Formula & Symmetry & Case & Functional & Remark & Surface formation energy [J/m^2] \\
\hline
BaSc2S3 & P-3m1 & (11-20) surface, 5.7 Å film & r2SCAN+SOC & - & 0.82 \\
Bi$_{2}$AsSe & R$\bar{3}$m & (10$\bar{1}$0) surface, 10.6 Å film & HSE06 & doubtful: it includes the strain energy of another functional's geometry & 0.12 \\
L10 VRh & - & (110) surface, 15.3 Å film & HSE06 & doubtful: it includes the strain energy of another functional's geometry & 2.65 \\
Ca$_{2}$PdH$_{4}$ & I4/mmm & (100) surface, 3.5 Å film & vdW-DF-cx & doubtful: it includes the strain energy of another functional's geometry & 0.82 \\
In$_{3}$Sb$_{2}$ & P$\bar{3}$m1 & (10$\bar{1}$0) surface, 8.5 Å film & PBEsol & - & 0.45 \\
Ta$_{4}$NbC$_{4}$ & I4/m & (001) surface, 6.7 Å film & r2SCAN+SOC & - & 1.89 \\
InGaSb$_{2}$ & Pmc2$_{1}$ & (110) surface, 11.6 Å film & SCAN+rVV10 & doubtful: it includes the strain energy of another functional's geometry & 0.53 \\
FeB-type ZrGe & - & (001) surface, 5.4 Å film & PBEsol & - & 1.55 \\
SrPdP & I4$_{1}$md & (100) surface, 8.4 Å film & HSE06 & doubtful: it includes the strain energy of another functional's geometry & 1.00 \\
AgMnSe$_{2}$ & R3m & (11$\bar{2}$0) surface, 7.3 Å film & PBEsol & not the ground state & 0.39 \\
Mg$_{3}$Pd$_{2}$In & P4/mmm & (110) surface, 4.4 Å film & vdW-DF3-opt1 & doubtful: it includes the strain energy of another functional's geometry & 1.09 \\
BaSn3 & P63/mmc & (0001) surface, 10.8 Å film & r2SCAN & - & 0.33 \\
Ca4S3 & R-3m & (10-11) surface, 6.8 Å film & PET-OMat-S (machine-learned potential) & - & 0.80 \\
SrIn$_{5}$ & P6/mmm & (10$\bar{1}$0) surface, 13.4 Å film & HSE06 & doubtful: it includes the strain energy of another functional's geometry & 0.67 \\
CaTl$_{3}$ & Pm$\bar{3}$m & (111) surface, 5.5 Å film & r2SCAN+SOC & doubtful: it includes the strain energy of another functional's geometry & 0.44 \\
Cr$_{2}$Mn$_{3}$Al & P4/mmm & (101) surface, 10.6 Å film & PBEsol & doubtful & 3.37 \\